| crystal | space group | case | theory | remark | result |
|---|---|---|---|---|---|
| Te(SiH<sub>3</sub>)(g) + e⁻ → Te(g) + SiH<sub>3</sub>⁻(g) | - | - | PBE0-D3(BJ)//ωB97X-D3(BJ) | not checked against measurements | thermochemical threshold energy at 0 K 1.37 eV |
| gaseous IrH2F⁺ | - | doublet, cation of: fluorodihydridoiridium | ωB97X-D3(BJ) | - | zero-point energy 0.477 eV |
| electron-impact cracking of CrO<sub>2</sub>Cl<sub>2</sub> gas to CrOCl<sub>2</sub>⁺ + O + 2e⁻ | - | - | r²SCAN-D4//ωB97X-D3(BJ) | not checked against measurements; the double hybrid and the other functionals disagree | thermochemical threshold energy at 0 K 14.72 eV |
| gaseous nPrCOOH⁺ | - | doublet, rearranged, cation of: butyric acid | ωB97X-D3(BJ) | - | zero-point energy 3.204 eV |
| lone Mo adatom on the Ti-alloyed Cu(100) surface, with Ti in 25% of top-layer sites | - | - | transition-state theory on r²SCAN+rVV10 | not checked against measurements; the adatom is metastable, as it's lower once it enters or rearranges the surface; the added element's arrangement is assumed; the prefactor is assumed, and may be tenfold off | rate per path of hopping in the easiest direction (25 °C) 0.96 s⁻¹; rate per path of hopping in the easiest direction (100 °C) 450 s⁻¹; rate per path of hopping in the easiest direction (250 °C) 540000 s⁻¹; rate per path of hopping in the easiest direction (400 °C) 3e+07 s⁻¹ |
| the reaction Al(N(CH3)2)* → Al* + N(CH3)2* on Al-terminated Al3Ta(110) | - | - | harmonic transition-state theory on r²SCAN+rVV10//rev-vdW-DF2 | the same calculation in rev-vdW-DF2 missed its lab check on barriers | log10 of the forward rate constant in s⁻¹ (200 °C) 8.8; log10 of the forward rate constant in s⁻¹ (300 °C) 9.7; log10 of the forward rate constant in s⁻¹ (400 °C) 10.3; log10 of the backward rate constant in s⁻¹ (300 °C, per site at unit coverages) 6.3 |
| indium gallium zinc oxide (InGaZnO<sub>4</sub>) | P2/m | defect pair of a H interstitial and the In vacancy, Ga and Zn ordered in rows, charge -1, spin 1/2, on the In site with 6 O at a mean 2.19 Å, about Cs symmetry, nucleus: In with 6 O at 2.10 to 2.27 Å, 2.23 Å from the atom with the most spin, mean of 2 alike | PBEsol on HSE06 geometries | the isotropic part lacks core polarization | isotropic ¹¹⁵In hyperfine coupling a -84.1 MHz; axial ¹¹⁵In hyperfine coupling b (A∥ = a + 2b) -1.57 MHz |
| 4H-carborundum | - | B interstitial, in the lowest form on its migration path | HSE06 | not checked against measurements | lowest principal value of the elastic dipole (positive if it expands the crystal) (charge +1, Fermi level at the valence band top) 0.5 eV; middle principal value of the elastic dipole (positive if it expands the crystal) (charge +1, Fermi level at the valence band top) 0.5 eV; highest principal value of the elastic dipole (positive if it expands the crystal) (charge +1, Fermi level at the valence band top) 9.4 eV |
| the reaction Ni(EtCp)2(g) + Al(CH3)3(g) → NiAl(s) + 2 cyclo[C(CHCH3)CHCHCHCH](g) + 3/8 CH3CCH(g) + H2(g) + 15/8 CH4(g) | - | - | optB88-vdW//rev-vdW-DF2 | this method missed its lab check, putting depositions too far uphill | electronic reaction energy 0.03 eV; reaction free energy with each gas at 1 bar (200 °C) -2.12 eV; reaction free energy with each gas at 1 bar (300 °C) -2.51 eV; reaction free energy with each gas at 1 bar (400 °C) -2.89 eV |
| gaseous V(OMe) | - | name: methoxovanadium | ωB97M-V//ωB97X-D3(BJ) | the triplet is spin-contaminated, so the true gap may differ much | electronic energy of the triplet relative to the quintet 0.31 eV |
| (101) face of alpha-cristobalite SiO<sub>2</sub> carrying 4.9 hydroxyls per square nanometre as single silanols | - | N atom (in C16H41N4Nb; bonded to H, 2 C and Nb; donating an H bond to O; N-C 1.49 Å, N-Nb 2.38 Å) of reacted Nb(NtBu)(NEt2)3 (turned into C16H41N4Nb (with H2 from the slab, on O)), coverage 0.61 per nm² | HSE06 ΔSCF on r²SCAN+rVV10 geometries | not checked against measurements; other products may be lower | core-level N 1s binding-energy shift (relative to N bonded to 2 C and Nb in gaseous Nb(NtBu)(NEt2)3) 2.76 eV |
| gaseous InI3⁺ | - | doublet, cation of: indium triiodide | ωB97X-D3(BJ) | - | zero-point energy 0.051 eV |
| short-circuited MoN(0001)/Pca2_1-Hf<sub>0.5</sub>Zr<sub>0.5</sub>O<sub>2</sub>(111)/MoN(0001) heterostructure with each electrode terminated by its N plane | - | 6 cation planes thick, ordered alloy, NiAs-type MoN strained to fit the film, abrupt single-domain model, polarization counted from cubic fluorite, at the interface that the polarization points away from | r²SCAN+rVV10 | not checked against measurements; the electrode is strained by up to 5.4%; an electrode reconstructed | distance from the film's outermost cations to the electrode's first plane 2.48 Å; buckling of the electrode's first plane 0.15 Å; Bader charge of the nearer half of the electrode -1.84 e/nm²; mean Bader charge of the film's outermost O -1.05 e; greatest height of the film's O beyond its outermost cations 1.17 Å |
| O interstitial at the asymmetric 64° (8 -9 1 12)/(3 2 -5 -18) grain boundary in hcp Ru | - | site ranked 82 of 159 from the most stable by a learned potential, 0.8 solute atoms per nm² | r²SCAN + Landauer transport | this method missed its lab check on pure metals' clean boundaries | specific resistance added to the clean boundary's 0.025 fΩ m²; specific resistance 0.716 fΩ m²; mean electron reflection probability (incident from the (8 -9 1 12) grain) 54.4 %; mean electron reflection probability (incident from the (3 2 -5 -18) grain) 56.2 %; Landauer conductance per area 0.7719 ×10¹⁵ S/m² |
| HI* on the Si-terminated hexagonal MoSi<sub>2</sub>(10-11) surface | - | - | rev-vdW-DF2 | some starts fell apart, so it may be short-lived | zero-point energy change on adsorption 0.01 eV; net Bader charge on the adsorbate -0.11 e; work function change on adsorption (one adsorbate per 1.07 nm²) 0.21 eV; highest harmonic wavenumber of the adsorbate 1601 cm-1 |
| the gas-phase reaction Ge2H6 + HF → GeH3F + GeH4 | - | - | ωB97M(2)//PBE0-D3(BJ) | not checked against measurements; the barrier from the reactants' complex may be much higher | activation enthalpy at 298 K (one step, from separated reactants) 185.2 kJ/mol |
| [Ni(OH)<sub>2</sub>(H<sub>2</sub>O)<sub>4</sub>]+ in water | - | octahedral, doublet | ωB97M-V/SMD//B3LYP-D4 with no outer waters | - | HOMO energy -10.582 eV; LUMO energy (may be a diffuse state) -2.030 eV; continuum solvation energy -333.4 kJ/mol; dipole moment (about the center of mass) 4.69 D |
| dissociation of gaseous SeO<sub>2</sub>(OH) into SeO<sub>2</sub> and OH | - | - | ωB97M-V//ωB97X-D3(BJ) | not checked against measurements | bond dissociation energy at 0 K 1.04 eV |
| fcc Ca | Fm-3m | (001) top surface, current along [110], single crystal with fully diffuse surfaces | r²SCAN + a Boltzmann size-effect model | - | thin-film resistivity at 295 K (5 nm thick) 20.8 μΩ cm; thin-film resistivity at 295 K (10 nm thick) 14.0 μΩ cm; thin-film resistivity at 295 K (20 nm thick) 10.1 μΩ cm |
| (010) 180° DW in polar Pca21-phase ZrO<sub>2</sub> | - | with the tetragonal pattern reversed and the polar layers in register, which is locally Pbca, strained across the polar axis by 0% along a and -1.5% along b | PBEsol | not checked against measurements; the top may be too high, as the path runs back on itself; a lower form on the path isn't counted | barrier for the whole wall to move one step (with oxygen crossing the cation plane) 161.7 mJ/m² |
| gaseous AgI⁻ | - | doublet, anion of: silver monoiodide | ωB97X-D3(BJ) | - | Hirshfeld charge on the Ag atom -0.39 e; Hirshfeld charge on the I atom -0.61 e; Hirshfeld spin population on the Ag atom 0.90; Hirshfeld spin population on the I atom 0.10 |
| gallium zinc oxide (amorphous, 1 Ga per 1 Zn) | - | Ga atom (bonded to 4 O; 3.69 Å from the defect) at an O vacancy holding two H (charge 0; as two H on metals; the missing O was bonded to 2 Ga and 1 Zn; nearest metals Ga at 1.8 Å, Zn at 1.9 Å, Ga at 2.2 Å, Zn at 3.2 Å and Ga at 3.2 Å) | r2SCAN | such values missed their lab check; a learned potential made the glass | quadrupole coupling C_Q of ⁷¹Ga -11.6 MHz; field-gradient asymmetry η 0.04 |
| gaseous MoOCl2 | - | name: dichlorooxomolybdenum | binary-encounter-Bethe (BEB) theory on Hartree-Fock orbitals with an ωB97M-V threshold | not checked against measurements; Hartree-Fock's electronic state may differ from DFT's | total electron-impact ionization cross section at 10 eV 0.0202 Å²; total electron-impact ionization cross section at 12 eV 0.148 Å²; total electron-impact ionization cross section at 15 eV 1.06 Å²; total electron-impact ionization cross section at 20 eV 3.65 Å²; total electron-impact ionization cross section at 30 eV 7.22 Å²; total electron-impact ionization cross section at 50 eV 10.2 Å² |
| missing Ti atom in amorphous Ti<sub>38</sub>B<sub>25</sub>N<sub>37</sub> | - | mean over sites | RPBE on r²SCAN geometries | not checked against measurements; a learned potential made the glass; sites were chosen for an easy hop of the host's atom | barrier for a neighbouring Ti atom to hop in 1.16 eV |
| amorphous In-Ga-Zn oxide (In:Ga:Zn = 1:2:1) | - | In atom (bonded to 6 O; 3.46 Å from the defect) at an O vacancy (charge 0; the missing O was bonded to 1 Ga and 3 Zn; nearest metals Zn at 1.5 Å, Zn at 1.6 Å, Zn at 1.6 Å, Ga at 2.7 Å and In at 3.5 Å) | LAK on r²SCAN geometries | such values missed their lab check, which had only other elements; a learned potential made the glass; the sign means little, as η is near 1 | quadrupole coupling C_Q of ¹¹⁵In -96 MHz |
| Si<sub>22</sub>C<sub>22</sub>O<sub>33</sub>H<sub>66</sub> supercell representing low-k OSG (SiCOH) with one terminal methyl per Si | - | reaction Si-O + HBr → Si-Br + H-O of one molecule with one Si-O bond, at one 1.63 Å bond picked as typical, with the attacked Si bonded to 3 O and 1 C, and the leaving O to 2 Si at an angle of 133° to the bond | transition-state theory on r²SCAN+rVV10 | not checked against measurements; the glass is a bond-switching model; rough, as the saddle's unstable mode wasn't resolved; no tunnelling or back reaction | log10 of the prefactor in s⁻¹ (including the zero-point term, 900 °C) 11.3 |
| amorphous Si<sub>3</sub>N<sub>4</sub> with F and NH surface densities of 4.3 and 4.3 nm⁻², respectively | - | etch step (*N)2SiF2 + COF2(g) → (*N)SiF3 + *N(COF) (COF2 breaking the Si-N back bond; once the site has reacted with 1 HF), at the Si that starts bonded to F at 1.58, F at 1.58, N at 1.72 and N at 1.74 Å, whose 1.72 Å bond breaks, 1.16 nm² cell | HSE06-D3(BJ)//r²SCAN+rVV10 | its edge-sharing tetrahedra may be unusually reactive; one patch of a glass that a learned potential made; one site of one small amorphous model; the surface is metastable, as it has a lower form | theoretical gap of the thin slab with its surface states (with the products adsorbed) 5.05 eV |
| the reaction MoO(NH2)Cl* → MoO(NH2)* + Cl* on Mo/N-terminated β-Mo2N(001) | - | - | harmonic transition-state theory on RPBE//rev-vdW-DF2 | - | log10 of the forward rate constant in s⁻¹ (200 °C) 12.3; log10 of the forward rate constant in s⁻¹ (300 °C) 12.3; log10 of the forward rate constant in s⁻¹ (400 °C) 12.4; log10 of the backward rate constant in s⁻¹ (300 °C, per site at unit coverages) 10.3 |
| the reaction SiCl2I2* → SiClI2* + Cl* on Si-terminated TaSi2(10-12) | - | - | RPBE//rev-vdW-DF2 | not checked against measurements | reaction energy (each species adsorbed separately) -0.97 eV |
| In-Ga-Zn oxide (amorphous, 5:1:6 metal atomic ratio) | - | In atom (bonded to 5 O; 3.46 Å from the defect) at interstitial H (charge -1; as H on metal; nearest metals In at 1.8 Å, Zn at 2.2 Å, Zn at 2.5 Å, Zn at 3.2 Å and In at 3.3 Å) | LAK on r²SCAN geometries | such values missed their lab check, which had only other elements; a learned potential made the glass; usually not the lowest form at this charge | quadrupole coupling C_Q of ¹¹⁵In 173 MHz |
| polar orthorhombic (Pca21) Hf<sub>0.5</sub>Zr<sub>0.5</sub>O<sub>2</sub> with Sc on 6.25% of the cation sites and compensating vacancies on 1.56% of the O sites | - | (111) film at +3% biaxial strain, one quasi-random Hf15Zr15Sc2O63 cell | r²SCAN+rVV10 | not checked against measurements | lattice constant a 5.307 Å; lattice constant b 5.101 Å; lattice constant c 5.124 Å |
| pair of neutral Mo and Ir atoms in vacuum | - | lowest electronic state found | scalar-relativistic r²SCAN | - | energy of the next electron configuration found above the lowest (0.35 Å apart) 0.69 eV; energy of the next electron configuration found above the lowest (0.4 Å apart) 0.03 eV; energy of the next electron configuration found above the lowest (0.45 Å apart) 0.05 eV; energy of the next electron configuration found above the lowest (0.5 Å apart) 0.89 eV; energy of the next electron configuration found above the lowest (0.6 Å apart) 0.27 eV; energy of the next electron configuration found above the lowest (0.7 Å apart) 0.16 eV |